Simulation summary

Q: What does DFT (LDA) give for MgSnGe2O7 in C2?
A: The ΔHf is -2.1 eV/atom.

Q: What does MACE-MPA-0 (machine-learned potential) give for a substitutional As impurity at the P site in Cr4GeC2P in P-6m2 (1 in 4)?
A: The substitution energy E_sub is 0.6 eV.